We ran LDA on TiNbCr2C2 [P4mm] (remark: doubtful: it includes the strain energy of another functional's geometry) and found that its energy of formation is -0.52 eV/atom. When n = 2 Ruddlesden–Popper Sr₃Ti₂O₇ is calculated with PBEsol, the mean electron mass is 0.58 m_e. When orthorhombic SnSi₇ [Pmm2, #25] is calculated with LDA (remark: without LO-TO splitting), the top optical phonon is 507 cm-1. When tetragonal Al₂SbAs [P-4m2, #115] is calculated with PET-MAD-S 1.6 (machine-learned potential), the lowest optical phonon at the zone centre (negative if imaginary) is 83.62 cm⁻¹.